First-principles data

DFT-PBE predicts that tetragonal NbSiAs (100) [P4/nmm] (5.2 Å thick layer) has a work function of 4.36 eV.